rev-vdW-DF2 run on acetic acid adsorbed on Mo(110), with half a layer of O in threefold hollows (2×1), coverage 0.89 per nm², intact finished: shortest interfacial O-Mo bond, adsorbate O to substrate Mo = 2.18 Å